Relaxed structures from a DFT study of interstitial Ni in Ge4SeS3 (P-1)

They can include metastable forms and reference structures, such as a clean host or a free molecule. Learned potentials proposed many of the starting structures, and made any amorphous part.

A periodic cell (Ge32NiS24Se8, charge -2), relaxed in HSE06:
65
Lattice="2.3529 -11.3034 -0.0003 -11.5463 -0.0593 -0.0006 -3.515 2.8268 -10.6645" pbc="T T T"
Ni -3.625 0.771 -10.629
Ge -5.525 1.141 -9.492
Ge -6.866 -7.455 -9.412
Ge -10.316 -4.669 -9.355
Ge -8.07 -1.72 -9.446
Ge -11.381 0.953 -9.354
Ge -1.114 -7.466 -9.339
Ge -4.495 -4.679 -9.32
Ge -2.167 -1.91 -9.322
S -9.23 -7.92 -9.051
S -6.904 -5.034 -9.052
S -8.145 0.663 -9.115
S -3.477 -7.805 -9.038
S -12.7 -5.052 -8.999
S -4.572 -2.282 -9.04
S -10.429 -2.241 -9.049
S -13.775 0.433 -9.003
S -5.119 0.628 -7.071
S -9.751 -5.069 -6.998
S -3.983 -5.052 -6.963
Se -7.524 -2.159 -6.954
S -10.94 0.583 -6.991
Se -6.372 -7.83 -6.917
Se -0.557 -7.841 -6.887
Se -1.728 -2.192 -6.831
Ge -8.547 0.931 -6.766
Ge -9.593 -7.472 -6.69
Ge -3.87 -7.45 -6.662
Ge -7.39 -4.686 -6.703
Ge -1.602 -4.719 -6.654
Ge -10.762 -1.814 -6.673
Ge -5.018 -1.761 -6.708
Ge -2.805 0.923 -6.643
Ge -10.02 -9.469 -4.03
Ge -1.92 -6.74 -3.96
Ge -4.117 -9.5 -3.923
Ge -7.72 -6.763 -3.897
Ge -5.279 -3.866 -3.888
Ge -8.788 -1.08 -3.889
Ge -3.063 -1.07 -3.883
Se -10.964 -6.343 -3.779
Ge -11.128 -3.779 -3.812
Se -6.252 -0.75 -3.81
S -1.735 -9.142 -3.738
Se -5.189 -6.411 -3.701
Se -12.091 -0.674 -3.722
S -7.661 -9.157 -3.633
S -8.726 -3.497 -3.636
S -2.918 -3.476 -3.577
S 0.979 -9.03 -1.69
S -4.428 -9.239 -1.601
S -2.276 -6.396 -1.598
S -8.148 -6.314 -1.565
S -5.828 -3.502 -1.565
S -8.929 -0.726 -1.56
S -3.498 -0.591 -1.573
S 0.031 -3.721 -1.453
Ge -1.386 -9.456 -1.373
Ge -7.324 -9.699 -1.311
Ge 0.982 -6.602 -1.283
Ge -8.227 -3.88 -1.305
Ge -5.881 -1.05 -1.297
Ge -11.402 -0.305 -1.295
Ge -4.613 -6.921 -1.245
Ge -2.305 -3.95 -1.225

A periodic cell (Ge32NiS24Se8, charge +4), relaxed in HSE06:
65
Lattice="2.3529 -11.3034 -0.0003 -11.5463 -0.0593 -0.0006 -3.515 2.8268 -10.6645" pbc="T T T"
Ge -6.837 -7.476 -9.477
Ge -12.525 -7.562 -9.421
Ge -4.466 -4.625 -9.417
Ge -2.294 -1.724 -9.416
Ge -10.404 -4.394 -9.264
Ge -5.604 0.94 -9.348
Ge -11.521 1.013 -9.337
Ge -8.387 -1.705 -9.22
S -9.211 -7.854 -9.116
S -3.354 -7.938 -9.115
S -12.576 -5.053 -9.133
S -6.807 -5.091 -9.129
S -4.65 -2.218 -9.061
S -8.124 0.54 -9.127
S -13.918 0.627 -9.074
S -10.679 -2.047 -9.033
S -9.689 -5.042 -7.191
S -3.884 -5.102 -7.103
Se -7.559 -2.26 -7.053
Se -6.277 -7.869 -7.02
S -5.176 0.583 -6.992
Se -0.538 -7.779 -6.93
Se -1.894 -2.114 -6.888
S -11.044 0.758 -6.922
Ge -9.584 -7.483 -6.785
Ge -3.746 -7.501 -6.775
Ge -7.304 -4.78 -6.824
Ge -1.578 -4.63 -6.68
Ge -5.019 -1.798 -6.73
Ge -8.651 0.947 -6.66
Ge -2.793 0.984 -6.692
Ge -11.124 -1.519 -6.065
Ge -4.015 -9.6 -3.998
Ge -9.878 -9.441 -3.971
Ge -7.595 -6.786 -3.99
Ge -1.803 -6.793 -3.987
Ge -5.298 -3.911 -3.952
Ge -3.175 -1.105 -3.955
Se -5.074 -6.448 -3.853
Ge -11.139 -3.888 -3.891
Ge -8.848 -1.037 -3.86
Se -12.172 -0.703 -3.75
S -8.777 -3.445 -3.701
S -1.675 -9.18 -3.645
S -7.491 -9.149 -3.621
Se -10.87 -6.388 -3.623
S -2.959 -3.5 -3.635
Se -6.319 -0.815 -3.616
S -4.564 -9.168 -1.584
S 1.228 -9.172 -1.59
S -2.314 -6.337 -1.582
S -7.92 -6.219 -1.588
S -3.421 -0.702 -1.568
Ge -4.544 -6.869 -1.512
S -5.852 -3.713 -1.534
S -0.07 -3.481 -1.548
S -9.246 -0.644 -1.511
Ge -8.308 -3.803 -1.392
Ge -1.165 -9.578 -1.28
Ge -6.991 -9.524 -1.282
Ge -2.464 -3.877 -1.298
Ge -11.605 -1.127 -1.204
Ge -10.357 -6.87 -1.101
Ge -5.733 -1.154 -1.101
Ni -6.087 -5.667 -0.237

A periodic cell (Ge32NiS24Se8, charge +4), relaxed in HSE06:
65
Lattice="2.3529 -11.3034 -0.0003 -11.5463 -0.0593 -0.0006 -3.515 2.8268 -10.6645" pbc="T T T"
Ge -6.856 -7.443 -9.471
Ge -12.555 -7.529 -9.426
Ge -4.494 -4.632 -9.388
Ge -2.264 -1.736 -9.418
Ge -5.642 0.949 -9.342
Ge -11.489 0.996 -9.336
Ge -10.354 -4.536 -9.234
Ge -8.197 -1.747 -9.211
S -9.194 -7.867 -9.089
S -3.362 -7.936 -9.095
S -12.609 -5.067 -9.088
S -6.849 -5.068 -9.095
S -4.633 -2.223 -9.057
S -13.874 0.622 -9.067
S -8.091 0.56 -9.065
S -10.55 -2.124 -8.991
S -9.724 -5.064 -7.058
S -3.927 -5.091 -7.068
Se -6.279 -7.852 -7.041
S -5.151 0.586 -7.003
Se -0.525 -7.798 -6.941
Se -7.532 -2.22 -6.929
Se -1.864 -2.125 -6.9
S -11.017 0.736 -6.945
Ge -7.343 -4.758 -6.755
Ge -9.568 -7.492 -6.735
Ge -3.766 -7.482 -6.749
Ge -1.603 -4.644 -6.677
Ge -4.991 -1.808 -6.714
Ge -2.778 0.974 -6.697
Ge -8.63 0.961 -6.648
Ge -11.095 -1.549 -6.099
Ge -4.027 -9.578 -4.023
Ge -9.905 -9.45 -3.988
Ge -7.636 -6.76 -4.011
Ge -1.817 -6.791 -4.005
Ge -5.296 -3.872 -4.015
Ge -3.17 -1.093 -3.973
Se -5.107 -6.417 -3.891
Ge -11.151 -3.883 -3.915
Ge -8.853 -1.046 -3.901
Se -12.175 -0.702 -3.753
S -8.79 -3.448 -3.708
S -1.691 -9.177 -3.607
S -7.533 -9.128 -3.636
Se -10.892 -6.385 -3.645
S -2.961 -3.484 -3.64
Se -6.336 -0.776 -3.608
S -4.59 -9.182 -1.633
S 1.202 -9.166 -1.605
Ge -4.537 -6.879 -1.568
S -2.306 -6.347 -1.615
S -7.995 -6.212 -1.631
S -5.871 -3.628 -1.614
S -0.074 -3.478 -1.556
S -3.428 -0.701 -1.581
S -9.252 -0.645 -1.548
Ge -8.302 -3.793 -1.397
Ge -1.166 -9.594 -1.257
Ge -7.009 -9.529 -1.293
Ge -2.464 -3.891 -1.295
Ge -11.597 -1.133 -1.196
Ge -10.375 -6.838 -1.133
Ge -5.747 -1.16 -1.123
Ni -6.056 -5.69 -0.259

A periodic cell (Ge32NiS24Se8, charge +2), relaxed in HSE06:
65
Lattice="2.3529 -11.3034 -0.0003 -11.5463 -0.0593 -0.0006 -3.515 2.8268 -10.6645" pbc="T T T"
Ni -12.432 -2.851 -10.462
Ge -8.186 -1.706 -9.575
Ge -6.881 -7.429 -9.459
Ge -1.126 -7.408 -9.43
Ge -4.464 -4.629 -9.365
Ge -11.483 0.957 -9.376
Ge -5.772 1.063 -9.39
Ge -10.262 -4.753 -9.297
S -9.24 -7.915 -9.13
S -3.497 -7.82 -9.076
S -6.863 -5.02 -9.102
S -10.599 -2.334 -9.066
Ge -2.379 -1.712 -9.111
S -13.9 0.542 -9.056
S -8.181 0.682 -9.079
S -12.649 -5.057 -8.998
S -4.63 -2.188 -9.04
Se -7.627 -2.166 -7.053
S -9.715 -5.113 -6.977
S -3.984 -5.032 -7.022
S -10.992 0.587 -7.02
S -5.245 0.67 -7.018
Se -6.345 -7.838 -6.897
Se -0.592 -7.782 -6.939
Ge -9.615 -7.518 -6.775
Ge -7.36 -4.66 -6.758
Se -1.836 -2.128 -6.773
Ge -3.793 -7.422 -6.704
Ge -10.875 -1.783 -6.655
Ge -5.149 -1.713 -6.658
Ge -8.606 0.897 -6.691
Ge -2.884 1.008 -6.653
Ge -1.642 -4.682 -6.636
Ge -7.404 -6.985 -4.51
Ge -9.855 -9.512 -3.985
Ge -4.117 -9.5 -3.951
Ge -1.891 -6.739 -3.94
Ge -11.1 -3.829 -3.942
Ge -5.346 -3.84 -3.948
Ge -8.883 -1.095 -3.944
Ge -3.137 -1.03 -3.904
Se -5.059 -6.371 -3.791
Se -6.361 -0.727 -3.752
S -7.461 -9.277 -3.749
Se -10.909 -6.354 -3.675
S -8.73 -3.501 -3.678
Se -12.152 -0.718 -3.721
S -1.736 -9.132 -3.647
S -2.994 -3.438 -3.64
S -4.588 -9.175 -1.584
S 1.205 -9.072 -1.554
S -7.876 -6.363 -1.631
S -2.296 -6.287 -1.613
S -5.82 -3.488 -1.566
S -0.079 -3.441 -1.622
S -9.261 -0.696 -1.586
S -3.494 -0.612 -1.547
Ge -10.182 -6.809 -1.409
Ge -8.195 -3.862 -1.378
Ge -6.986 -9.559 -1.349
Ge -1.239 -9.491 -1.3
Ge -4.675 -6.763 -1.281
Ge -2.443 -3.875 -1.326
Ge -11.638 -1.109 -1.253
Ge -5.874 -1.058 -1.258

A periodic cell (Ge32NiS24Se8, charge +2, net moment 2 μB), relaxed in HSE06:
65
Lattice="2.3529 -11.3034 -0.0003 -11.5463 -0.0593 -0.0006 -3.515 2.8268 -10.6645" pbc="T T T"
Ni -12.407 -2.902 -10.378
Ge -1.147 -7.358 -9.492
Ge -8.116 -1.717 -9.51
Ge -6.885 -7.426 -9.444
Ge -4.49 -4.599 -9.366
Ge -11.503 0.969 -9.356
Ge -5.758 1.075 -9.376
Ge -10.168 -4.754 -9.274
S -9.241 -7.904 -9.113
S -3.498 -7.802 -9.085
S -6.884 -5.016 -9.089
Ge -2.429 -1.62 -9.115
S -8.163 0.67 -9.075
S -12.602 -4.935 -9.049
S -10.486 -2.34 -9.019
S -4.678 -2.149 -9.019
S -13.94 0.638 -9.017
Se -0.607 -7.698 -6.991
S -9.699 -5.107 -6.964
S -3.978 -5.004 -7.021
Se -7.62 -2.159 -6.989
S -10.978 0.591 -7.012
S -5.261 0.696 -6.998
Se -6.336 -7.827 -6.899
Ge -9.622 -7.511 -6.755
Se -1.863 -2.059 -6.766
Ge -3.79 -7.402 -6.702
Ge -7.347 -4.668 -6.737
Ge -1.648 -4.599 -6.655
Ge -8.597 0.914 -6.691
Ge -10.877 -1.779 -6.629
Ge -5.147 -1.694 -6.635
Ge -2.909 1.087 -6.634
Ge -7.421 -6.994 -4.442
Ge -9.85 -9.554 -4
Ge -4.121 -9.5 -3.966
Ge -1.899 -6.736 -3.973
Ge -5.322 -3.858 -3.981
Ge -11.123 -3.858 -3.923
Ge -8.879 -1.103 -3.927
Ge -3.139 -1.048 -3.908
S -7.449 -9.312 -3.754
Se -10.918 -6.394 -3.778
Se -5.05 -6.389 -3.805
S -1.747 -9.131 -3.671
S -8.728 -3.536 -3.657
Se -12.158 -0.756 -3.712
Se -6.368 -0.73 -3.74
S -2.984 -3.453 -3.627
S -7.945 -6.455 -1.734
S -4.578 -9.179 -1.596
S 1.189 -9.133 -1.611
S -2.278 -6.299 -1.619
S -5.843 -3.526 -1.585
S -0.051 -3.472 -1.583
S -9.247 -0.715 -1.579
S -3.51 -0.633 -1.551
Ge -8.141 -4.034 -1.451
Ge -6.975 -9.565 -1.362
Ge -10.34 -6.843 -1.448
Ge -1.237 -9.511 -1.323
Ge -4.663 -6.767 -1.297
Ge -2.418 -3.893 -1.305
Ge -11.622 -1.126 -1.254
Ge -5.889 -1.066 -1.254

A periodic cell (Ge32NiS24Se8, charge +3, net moment 1 μB), relaxed in DD-RSH-CAM:
65
Lattice="2.3529 -11.3034 -0.0003 -11.5463 -0.0593 -0.0006 -3.515 2.8268 -10.6645" pbc="T T T"
Ni -12.384 -2.901 -10.334
Ge -6.872 -7.435 -9.462
Ge -1.147 -7.377 -9.51
Ge -8.075 -1.73 -9.521
Ge -4.464 -4.602 -9.364
Ge -11.503 0.968 -9.362
Ge -5.767 1.073 -9.396
Ge -10.111 -4.803 -9.247
S -9.232 -7.912 -9.108
S -3.508 -7.8 -9.106
S -6.854 -5.019 -9.081
Ge -2.452 -1.576 -9.055
S -8.159 0.645 -9.073
S -12.555 -4.969 -9.004
S -10.408 -2.372 -8.985
S -4.672 -2.15 -8.983
S -13.937 0.659 -8.979
Se -0.618 -7.693 -6.985
S -3.961 -5.009 -7.016
Se -7.585 -2.185 -7.019
S -10.957 0.571 -7.004
S -5.284 0.707 -7.001
Se -6.335 -7.845 -6.908
S -9.663 -5.129 -6.94
Ge -9.619 -7.537 -6.741
Ge -3.782 -7.416 -6.711
Ge -7.306 -4.694 -6.723
Se -1.827 -2.066 -6.727
Ge -8.58 0.9 -6.669
Ge -1.633 -4.612 -6.616
Ge -10.842 -1.783 -6.589
Ge -5.139 -1.671 -6.589
Ge -2.941 1.11 -6.575
Ge -7.415 -7.004 -4.475
Ge -9.856 -9.55 -4.022
Ge -4.144 -9.482 -3.976
Ge -1.926 -6.735 -4.002
Ge -11.14 -3.859 -3.973
Ge -5.304 -3.865 -4.026
Ge -8.914 -1.064 -3.948
Ge -3.154 -1.037 -3.912
S -7.45 -9.316 -3.757
Se -10.946 -6.389 -3.827
Se -5.052 -6.388 -3.781
S -1.765 -9.126 -3.691
S -8.758 -3.493 -3.709
Se -12.174 -0.751 -3.687
Se -6.401 -0.714 -3.748
S -2.978 -3.441 -3.6
S -7.983 -6.404 -1.773
S -4.584 -9.183 -1.591
S 1.171 -9.131 -1.632
S -2.277 -6.292 -1.622
S -5.85 -3.511 -1.649
S -0.055 -3.479 -1.616
S -9.28 -0.709 -1.591
S -3.548 -0.629 -1.56
Ge -10.41 -6.837 -1.475
Ge -8.144 -3.981 -1.513
Ge -6.995 -9.551 -1.357
Ge -1.261 -9.505 -1.327
Ge -4.653 -6.769 -1.269
Ge -2.402 -3.906 -1.291
Ge -5.918 -1.072 -1.259
Ge -11.639 -1.137 -1.231

A periodic cell (Ge32NiS24Se8, charge +2, net moment 2 μB), relaxed in DD-RSH-CAM with forces of up to 0.10 eV/Å left:
65
Lattice="2.3529 -11.3034 -0.0003 -11.5463 -0.0593 -0.0006 -3.515 2.8268 -10.6645" pbc="T T T"
Ni -12.402 -2.915 -10.337
Ge -1.151 -7.376 -9.515
Ge -8.081 -1.725 -9.507
Ge -6.86 -7.431 -9.446
Ge -4.49 -4.584 -9.367
Ge -11.498 0.974 -9.355
Ge -5.759 1.08 -9.383
Ge -10.124 -4.789 -9.241
S -9.227 -7.904 -9.111
S -3.502 -7.791 -9.103
S -6.88 -5.012 -9.093
Ge -2.469 -1.57 -9.078
S -8.161 0.665 -9.089
S -12.571 -4.98 -9.008
S -10.44 -2.358 -8.994
S -4.705 -2.123 -8.996
S -13.951 0.677 -8.99
Se -0.609 -7.692 -6.998
S -3.974 -4.996 -7.02
Se -7.622 -2.156 -6.984
S -10.963 0.593 -7.006
S -5.276 0.714 -6.99
Se -6.343 -7.821 -6.912
S -9.668 -5.121 -6.939
Ge -9.608 -7.531 -6.739
Ge -3.799 -7.4 -6.711
Ge -7.31 -4.671 -6.721
Se -1.869 -2.039 -6.741
Ge -8.579 0.928 -6.695
Ge -1.648 -4.596 -6.623
Ge -10.867 -1.769 -6.6
Ge -5.158 -1.677 -6.604
Ge -2.925 1.11 -6.6
Ge -7.454 -6.973 -4.357
Ge -9.86 -9.569 -4.021
Ge -4.137 -9.507 -3.983
Ge -1.927 -6.739 -3.992
Ge -5.304 -3.866 -3.994
Ge -8.892 -1.093 -3.953
Ge -11.129 -3.858 -3.945
Ge -3.143 -1.05 -3.913
Se -10.935 -6.408 -3.833
Se -5.05 -6.405 -3.81
S -7.456 -9.309 -3.748
S -1.761 -9.131 -3.683
S -8.728 -3.525 -3.715
Se -12.153 -0.767 -3.714
Se -6.375 -0.738 -3.746
S -2.966 -3.458 -3.635
S -7.966 -6.439 -1.784
S -4.582 -9.191 -1.607
S 1.178 -9.144 -1.635
S -2.268 -6.304 -1.619
S -5.822 -3.529 -1.61
S -0.031 -3.495 -1.584
S -9.251 -0.726 -1.583
Ge -10.405 -6.85 -1.485
Ge -8.143 -3.975 -1.5
S -3.513 -0.636 -1.549
Ge -6.98 -9.579 -1.355
Ge -1.255 -9.517 -1.326
Ge -4.657 -6.772 -1.295
Ge -2.412 -3.896 -1.309
Ge -11.624 -1.145 -1.245
Ge -5.887 -1.082 -1.249

A periodic cell (Ge32NiS24Se8, charge +1, net moment 1 μB), relaxed in DD-RSH-CAM:
65
Lattice="2.3529 -11.3034 -0.0003 -11.5463 -0.0593 -0.0006 -3.515 2.8268 -10.6645" pbc="T T T"
Ge -1.076 -7.451 -9.394
Ge -6.861 -7.421 -9.409
Ge -2.202 -1.809 -9.355
Ge -7.523 -1.672 -9.407
Ge -5.669 1.026 -9.353
Ge -4.522 -4.633 -9.316
Ge -11.453 0.989 -9.316
Ge -10.453 -4.616 -9.211
S -9.223 -7.866 -9.064
S -3.43 -7.862 -9.089
S -6.923 -5.011 -9.075
S -13.831 0.57 -9.052
S -8.058 0.652 -9.111
S -12.759 -5.107 -9.023
S -10.868 -2.207 -9.021
S -4.632 -2.239 -9.011
S -4.023 -5.055 -6.979
S -9.822 -5.026 -6.967
Se -7.6 -2.144 -6.954
S -10.937 0.641 -6.966
S -5.153 0.604 -6.996
Se -6.334 -7.827 -6.95
Se -0.562 -7.815 -6.906
Se -1.847 -2.129 -6.822
Ge -3.819 -7.458 -6.723
Ge -9.608 -7.447 -6.703
Ge -7.419 -4.668 -6.729
Ge -5.042 -1.793 -6.659
Ge -8.547 0.955 -6.727
Ge -2.773 0.951 -6.692
Ge -1.675 -4.66 -6.627
Ge -10.847 -1.755 -6.641
Ge -4.043 -9.592 -4.025
Ge -9.905 -9.535 -3.954
Ge -7.664 -6.771 -3.99
Ge -1.801 -6.82 -4.04
Ge -11.154 -3.886 -3.963
Ge -5.317 -3.89 -4.023
Ge -3.097 -1.089 -3.958
Se -5.109 -6.443 -3.873
Ge -8.869 -1.037 -3.935
Se -10.872 -6.418 -3.693
S -8.788 -3.45 -3.712
S -2.976 -3.499 -3.672
Se -12.111 -0.767 -3.719
Se -6.325 -0.787 -3.667
S -1.693 -9.204 -3.648
S -7.533 -9.144 -3.637
S -4.564 -9.188 -1.632
S 1.214 -9.173 -1.567
S -2.247 -6.355 -1.646
S -8.018 -6.226 -1.595
S -5.894 -3.544 -1.628
S -0.032 -3.513 -1.576
S -9.254 -0.657 -1.562
S -3.43 -0.703 -1.557
Ge -4.502 -6.875 -1.524
Ge -8.347 -3.791 -1.394
Ge -1.179 -9.582 -1.262
Ge -7.012 -9.542 -1.29
Ge -2.421 -3.891 -1.325
Ge -10.399 -6.82 -1.176
Ge -11.627 -1.136 -1.222
Ge -5.777 -1.112 -1.129
Ni -5.931 -5.478 -0.116

A periodic cell (Ge32NiS24Se8), relaxed in DD-RSH-CAM with forces of up to 0.13 eV/Å left:
65
Lattice="2.3529 -11.3034 -0.0003 -11.5463 -0.0593 -0.0006 -3.515 2.8268 -10.6645" pbc="T T T"
Ni -9.571 -2.811 -10.518
Ge -7.711 -1.762 -9.456
Ge -6.868 -7.438 -9.403
Ge -1.076 -7.398 -9.415
Ge -10.259 -4.865 -9.435
Ge -13.693 -1.9 -9.359
Ge -5.682 1.035 -9.368
Ge -4.502 -4.602 -9.336
Ge -11.347 0.887 -9.322
S -9.212 -7.864 -9.074
S -3.437 -7.855 -9.086
S -12.69 -5.056 -9.089
S -6.886 -5.023 -9.067
S -4.633 -2.21 -9.05
S -10.859 -1.904 -9.112
S -13.754 0.527 -9.103
S -8.062 0.636 -9.093
S -9.785 -4.999 -7.086
S -3.98 -5.036 -6.995
Se -7.601 -2.144 -6.965
S -5.119 0.618 -7.026
Se -6.328 -7.807 -6.929
Se -0.555 -7.8 -6.932
S -10.917 0.648 -6.943
Se -1.808 -2.14 -6.837
Ge -10.789 -1.8 -6.751
Ge -2.73 0.958 -6.756
Ge -9.595 -7.415 -6.746
Ge -3.814 -7.433 -6.727
Ge -7.421 -4.666 -6.726
Ge -1.607 -4.667 -6.706
Ge -5.042 -1.786 -6.713
Ge -8.539 0.967 -6.716
Ge -4.093 -9.535 -3.954
Ge -7.714 -6.763 -3.956
Ge -1.891 -6.78 -3.985
Ge -11.124 -3.895 -3.961
Ge -5.329 -3.851 -3.962
Ge -8.863 -1.075 -3.954
Ge -3.077 -1.093 -3.961
Ge -9.915 -9.552 -3.948
Se -5.177 -6.399 -3.76
Se -10.95 -6.429 -3.703
S -8.746 -3.487 -3.692
Se -12.101 -0.784 -3.715
Se -6.337 -0.745 -3.681
S -1.744 -9.161 -3.607
S -7.555 -9.147 -3.64
S -2.968 -3.494 -3.646
S 1.195 -9.169 -1.567
S -4.629 -9.134 -1.556
S -8.074 -6.279 -1.575
S -2.356 -6.306 -1.581
S -5.83 -3.575 -1.582
S -0.01 -3.525 -1.585
S -9.236 -0.686 -1.586
S -3.442 -0.698 -1.569
Ge -4.631 -6.794 -1.367
Ge -7.046 -9.578 -1.276
Ge -2.421 -3.857 -1.283
Ge -8.27 -3.843 -1.349
Ge -1.191 -9.584 -1.24
Ge -10.43 -6.811 -1.172
Ge -11.601 -1.161 -1.218
Ge -5.799 -1.142 -1.156

A periodic cell (Ge32NiS24Se8), relaxed in DD-RSH-CAM:
65
Lattice="2.3529 -11.3034 -0.0003 -11.5463 -0.0593 -0.0006 -3.515 2.8268 -10.6645" pbc="T T T"
Ni -9.665 -2.776 -10.632
Ge -6.891 -7.429 -9.389
Ge -1.044 -7.394 -9.404
Ge -10.265 -4.983 -9.381
Ge -7.674 -1.712 -9.405
Ge -4.53 -4.584 -9.333
Ge -13.643 -1.885 -9.347
Ge -11.352 0.837 -9.321
Ge -5.677 1.013 -9.346
S -3.408 -7.872 -9.087
S -9.21 -7.823 -9.055
S -12.665 -5.052 -9.09
S -6.918 -5.009 -9.076
S -11.019 -1.74 -9.113
S -13.777 0.544 -9.098
S -8.063 0.64 -9.076
S -4.672 -2.229 -9.03
S -9.807 -5.002 -7.05
S -3.968 -5.06 -7.007
S -5.125 0.596 -7.005
Se -6.315 -7.795 -6.924
Se -0.54 -7.806 -6.919
Se -7.637 -2.118 -6.944
S -10.959 0.696 -6.92
Se -1.874 -2.133 -6.812
Ge -3.792 -7.455 -6.737
Ge -9.572 -7.431 -6.733
Ge -1.612 -4.658 -6.698
Ge -7.446 -4.643 -6.735
Ge -10.856 -1.754 -6.749
Ge -5.051 -1.818 -6.71
Ge -2.732 0.945 -6.749
Ge -8.574 0.986 -6.689
Ge -4.041 -9.585 -3.999
Ge -9.907 -9.538 -3.955
Ge -7.651 -6.772 -3.993
Ge -1.814 -6.818 -4.016
Ge -11.169 -3.887 -3.961
Ge -5.306 -3.894 -3.985
Ge -8.875 -1.033 -3.957
Ge -3.088 -1.105 -3.944
Se -5.111 -6.437 -3.819
Se -10.885 -6.419 -3.68
S -8.789 -3.453 -3.731
Se -12.108 -0.776 -3.714
Se -6.332 -0.786 -3.664
S -1.693 -9.202 -3.627
S -7.538 -9.139 -3.642
S -2.97 -3.511 -3.632
S -4.578 -9.194 -1.594
S 1.213 -9.177 -1.565
S -2.283 -6.344 -1.607
S -8.047 -6.217 -1.586
S -5.882 -3.589 -1.587
S -0.027 -3.511 -1.577
S -9.251 -0.659 -1.58
S -3.438 -0.704 -1.552
Ge -4.551 -6.862 -1.436
Ge -8.333 -3.78 -1.412
Ge -7.009 -9.559 -1.27
Ge -2.418 -3.895 -1.263
Ge -1.182 -9.585 -1.24
Ge -11.62 -1.139 -1.213
Ge -10.418 -6.826 -1.138
Ge -5.796 -1.133 -1.12

A periodic cell (Ge32NiS24Se8, charge -1, net moment 1 μB), relaxed in DD-RSH-CAM:
65
Lattice="2.3529 -11.3034 -0.0003 -11.5463 -0.0593 -0.0006 -3.515 2.8268 -10.6645" pbc="T T T"
Ge -6.914 -7.403 -9.476
Ge -1.105 -7.386 -9.491
Ge -2.265 -1.788 -9.466
Ge -10.299 -4.642 -9.373
Ge -4.577 -4.597 -9.444
Ge -8.041 -1.779 -9.448
Ge -11.444 1.016 -9.402
Ge -5.705 1.027 -9.431
S -3.495 -7.818 -9.189
S -9.261 -7.868 -9.088
S -12.694 -5.045 -9.087
S -6.965 -4.981 -9.082
S -10.414 -2.221 -9.088
S -4.644 -2.194 -9.105
S -13.832 0.582 -9.141
S -8.065 0.63 -9.081
S -4.016 -4.988 -7.065
S -5.115 0.642 -7.051
Se -6.385 -7.809 -6.965
Se -0.615 -7.824 -6.958
S -9.795 -5.036 -7.005
Se -1.781 -2.145 -6.956
S -10.921 0.619 -7.04
Ge -3.939 -7.34 -6.908
Se -7.547 -2.136 -6.942
Ge -2.704 0.919 -6.79
Ge -9.631 -7.437 -6.668
Ge -7.416 -4.674 -6.697
Ge -1.619 -4.669 -6.715
Ge -10.802 -1.782 -6.711
Ge -5.02 -1.762 -6.705
Ge -8.533 0.951 -6.679
Ni -2.496 -8.431 -5.182
Ge -10.077 -9.485 -3.995
Ge -4.488 -9.366 -4.031
Ge -2.082 -6.353 -3.98
Ge -11.139 -3.891 -3.97
Ge -8.877 -1.084 -3.967
Ge -3.207 -0.961 -3.953
Ge -7.762 -6.801 -3.947
Ge -5.331 -3.775 -3.949
S -1.095 -9.672 -3.829
Se -11.023 -6.415 -3.76
Se -5.243 -6.323 -3.756
Se -12.175 -0.74 -3.825
Se -6.385 -0.609 -3.766
S -7.466 -9.16 -3.665
S -8.757 -3.498 -3.672
S -2.975 -3.549 -3.649
S -4.596 -9.138 -1.668
S 1.248 -9.168 -1.569
S -8.12 -6.325 -1.597
S -2.354 -6.345 -1.614
S -5.842 -3.502 -1.596
S -0.068 -3.485 -1.614
S -9.294 -0.68 -1.616
Ge -1.21 -9.579 -1.491
S -3.484 -0.763 -1.544
Ge -7.036 -9.547 -1.354
Ge -11.683 -1.106 -1.355
Ge -10.488 -6.826 -1.284
Ge -4.724 -6.744 -1.285
Ge -8.236 -3.901 -1.336
Ge -2.475 -3.902 -1.337
Ge -5.869 -1.072 -1.28

A periodic cell (Ge32NiS24Se8, charge -1, net moment 1 μB), relaxed in DD-RSH-CAM:
65
Lattice="2.3529 -11.3034 -0.0003 -11.5463 -0.0593 -0.0006 -3.515 2.8268 -10.6645" pbc="T T T"
Ge -6.93 -7.404 -9.473
Ge -1.122 -7.373 -9.52
Ge -8.043 -1.775 -9.456
Ge -2.268 -1.801 -9.461
Ge -10.3 -4.637 -9.381
Ge -4.587 -4.566 -9.426
Ge -11.438 1.027 -9.407
Ge -5.716 1.065 -9.427
S -3.516 -7.788 -9.194
S -13.823 0.57 -9.154
S -9.269 -7.858 -9.073
S -12.695 -5.047 -9.109
S -6.968 -4.983 -9.081
S -10.417 -2.215 -9.08
S -4.646 -2.173 -9.068
S -8.066 0.635 -9.084
Se -6.393 -7.796 -6.95
Se -0.6 -7.835 -6.97
S -9.801 -5.026 -7
S -4.015 -4.983 -7.04
S -10.934 0.622 -7.035
S -5.09 0.684 -7.021
Ge -3.962 -7.322 -6.914
Se -7.551 -2.121 -6.942
Se -1.778 -2.141 -6.946
Ge -2.65 0.904 -6.809
Ge -7.425 -4.657 -6.693
Ge -1.603 -4.675 -6.703
Ge -10.803 -1.781 -6.7
Ge -5.031 -1.74 -6.653
Ge -8.544 0.952 -6.668
Ge -9.631 -7.42 -6.642
Ni -2.498 -8.527 -5.215
Ge -4.561 -9.489 -4.075
Ge -10.066 -9.488 -3.997
Ge -1.969 -6.313 -4.019
Ge -11.151 -3.919 -3.98
Ge -8.877 -1.077 -3.974
Ge -7.745 -6.787 -3.945
Ge -5.339 -3.792 -3.942
Ge -3.221 -0.959 -3.945
S -1.087 -9.671 -3.811
Se -10.96 -6.436 -3.767
Se -5.215 -6.346 -3.776
Se -12.181 -0.751 -3.827
Se -6.376 -0.672 -3.781
S -8.767 -3.489 -3.671
S -7.529 -9.141 -3.632
S -3.006 -3.507 -3.63
S -4.599 -9.165 -1.713
S -2.326 -6.332 -1.66
S 1.23 -9.179 -1.557
S -8.115 -6.322 -1.595
S -5.854 -3.5 -1.591
S -0.079 -3.5 -1.624
S -9.284 -0.671 -1.62
Ge -1.225 -9.564 -1.478
S -3.483 -0.745 -1.533
Ge -11.674 -1.12 -1.367
Ge -7.035 -9.539 -1.34
Ge -10.475 -6.837 -1.269
Ge -4.686 -6.77 -1.322
Ge -8.248 -3.897 -1.339
Ge -2.488 -3.897 -1.334
Ge -5.865 -1.077 -1.276
